Computed values

The reaction Y-O-H* + InMe3 → Y-O-InMe2* + CH4 (next cycle's ligand exchange; following O-H* + YCp3 → O-Y(C5H5)2* + CpH and then O-Y(C5H5)2* + H2O → O-Y(C5H5)(OH)* + CpH and then O-Y(C5H5)(OH)* + H2O → O-Y(OH)2* + CpH; the grafted Y is bonded to three O and one OH of the surface) on hydroxylated α-cristobalite SiO2(101) (single silanols, 4.9 OH/nm²) (periodic cell with a 1.63 nm² cross section) was studied in RPBE//r2SCAN+rVV10 (remark: r2SCAN+rVV10 missed its lab check on barriers; a surface group had already gained or lost an atom, unlike in the equation; the reference surface relaxed to a lower form; the starting fragment isn't quite the equation's), where its energy barrier relative to the adsorbed reactants equals 1.12 eV, its relative energy of the TS (separated reactants = 0) equals 1.03 eV and its transition-state energy relative to the adsorbed products equals 1.32 eV.

Within LAK on r2SCAN geometries, an O atom (neighbours Zn at 1.91 Å (which has 3 O), Zn at 2.06 Å (4 O), In at 2.11 Å (6 O), In at 2.17 Å (6 O); 3.09 Å from the defect) at an O vacancy with one H 2.8 Å away (charge 0; as H on metal; the missing O was bonded to 1 Ga and 3 Zn; the metals nearest to the vacant site are Zn at 1.9 Å, In at 2.2 Å, Zn at 2.6 Å, Zn at 2.7 Å and Zn at 3.1 Å) in non-crystalline InGaZnO4 formed by cooling at 3 kelvin per picosecond (remark: a learned potential made the glass; it may ionize in a larger cell; this form is never the stable one in HSE06) is found to have an atomic s spin population ρs in the PAW sphere of 0.005 electrons and a p-orbital spin population in the atom's PAW sphere of 0.039 electrons.

a free-standing α-Al2O3(0001) thin film (corundum, R-3c, 7 cation layers) (indexed on a 4.8 × 4.8 × 13.0 Å cell, 2×2 supercell, clean, 1 La substituting for Al per 78 Å² cell in the outermost cation layer) was studied in r2SCAN+rVV10 (remark: not checked against measurements; the lowest empty level may be a vacuum state; the k-mesh can miss a band edge), where its EEA at the dopant-side face equals 0.59 eV, its far-side electron affinity equals 2.03 eV and its calculated band gap (counting any surface states) equals 4.4 eV.

Within LAK on r2SCAN geometries, an In atom (neighbours O at 2.06, 2.17, 2.19, 2.26, 2.28 and 2.34 Å; nearest metal Zn at 3.19 Å; 4.65 Å from the defect) at an O vacancy with one H 3.3 Å away (charge 0; as H on metal; the missing O was bonded to 1 Ga and 3 Zn; the metals nearest to the vacant site are Ga at 1.7 Å, In at 1.9 Å, Zn at 2.2 Å, Ga at 3.3 Å and In at 3.8 Å) in non-crystalline In–Ga–Zn oxide with [In]:[Ga]:[Zn] = 3:2:1 (remark: a learned potential made the glass; this form is never the stable one in HSE06) is found to have an atomic s spin population ρs in the PAW sphere of 0.001 electrons, a p-orbital spin population in the atom's PAW sphere of 0.002 electrons and a d contribution to the atomic spin moment inside the PAW sphere of 0.001 electrons.